| compound | symmetry | system | method | remark | result |
|---|---|---|---|---|---|
| aqueous [Co(NO3)2(H2O)4]⁺ | - | octahedral, singlet, ligand bound by 2 O; ligand, in any protonation state: nitrate | B3LYP-D4/C-PCM with no outer waters | - | shortest Co–O(ligand) bond length 1.905 Å; longest Co–O_L distance 1.913 Å; shortest Co–O(aqua) bond length 1.908 Å; maximum Co–O distance to coordinated water 1.931 Å |
| homogeneous gas-phase step Ir(Me-amd)(CO)2 + NH2 ⟶ Ir(CH3NC(CH2)NCH3)(CO)2 + NH3, with Me-amd = N,N'-dimethylacetamidinate | - | Me-amd: N,N'-dimethylacetamidinate | transition-state theory with Eckart tunneling on ωB97M-V//ωB97X-D3(BJ) | not checked against measurements | log10(k_∞/cm³ molecule⁻¹ s⁻¹) at 100 °C -16.9; log10(k_∞/cm³ molecule⁻¹ s⁻¹) at 200 °C -16.3; log10(k_∞/cm³ molecule⁻¹ s⁻¹) at 300 °C -15.8; log10(k_∞/cm³ molecule⁻¹ s⁻¹) at 400 °C -15.4 |
| w-AlN | - | magnesium substitutional on aluminum adjacent to the hydrogen interstitial, net spin moment: 1 μB for charge -1, 0 μB for charge -2 | r²SCAN | one charge is never the lowest (negative U); the pair isn't bound at some charges; such barriers missed their lab check, and real ones can be far lower | classical barrier for electron capture at charge state -1 (configuration-coordinate diagram) 0.18 eV; Marcus barrier height for electron trapping at the defect with charge -1 0.31 eV; hole capture barrier from Marcus theory (initial charge state -2) 0.24 eV |
| 4H-SiC | P6_3mc | arsenic substitutional on silicon adjacent to a beryllium substitutional on silicon, 4H polytype, charge 0, spin 1/2, on the hexagonal site of Si and the quasi-cubic site of Si, about C1 symmetry, nucleus: Si with 4 C at 1.86 to 1.90 Å, 1.86 Å from the atom with the most spin, the 3rd highest in isotropic coupling's size of 3 such | r2SCAN on HSE06 geometries | - | net unpaired spin inside the atomic Voronoi polyhedron 0.001 electrons |
| bulk Ge (Fd-3m) containing Mn_Ge defects at a site fraction of 1.56% (6.8×10²⁰ cm⁻³) | - | non-SOC calculation, ordered array of neutral impurities, host at its undoped r2SCAN lattice constants, conduction band edge defined at L | r²SCAN | not checked against measurements; its carriers are neither clearly free nor bound; the valence band edge is ill-defined | energy shift on doping of the lowest component of the split valence band maximum in the majority-spin channel -0.504 eV; weight of the valence band maximum (VBM) state in its lowest split level, majority spin 34 %; energy of the second-lowest majority-spin VBM-derived level relative to the undoped VBM 0.451 eV; spectral weight of the 2nd-lowest sublevel of the split VB edge for majority spin 59 % |
| equilibrium [TaO(OH)4(H2O)]⁻ + C2H4O3 ⇌ [Ta(C2H2O3)(OH)4]⁻ + 2 H2O in aqueous solution | - | ligand, in any protonation state: glycolate | LC-ωPBE-D3(BJ)/SMD//B3LYP-D4 with no outer waters | not checked against measurements, and ωB97M-V/SMD's mean absolute error on binding constants is 9.3 log units | base-10 logarithm of the equilibrium constant at 25 °C 12.5 |
| Cu at the Rh(111)/N-terminated wurtzite AlN(000-1) coincidence interface | - | A = 0.75 nm² per solute, coincidence lattice of 4:3 surface meshes, azimuthal rotation 30°, AlN strained by -0.1% and -0.1% | RPBE | the same calculation in r2SCAN missed its lab check; an idealized interface, with no sites tried inside the AlN | ΔW_sep per solute atom (Rice-Wang), solute on the Rh fracture surface, negative for embrittlement 0.14 eV |
| near-interfacial Ag_i defect in an a-HfO2/a-InGaZn4O7 stack | - | in a-InGaZn4O7, 3.7 Å from interface 2, nearest neighbours 4 O (q = +5) and 3 O + 3 Zn (q = +1) | TASK | one site in one model; the glass itself may hold the carrier; includes a wider rearrangement of the stack; involves a charge at which the stack's own anions bond to each other; the defect moves or rebonds away from this site; not converged with the cell's size; its depth differs with its charge | thermodynamic charge-state transition energy (+5/+3) measured from the valence band top of amorphous InGaZn4O7 0.03 eV |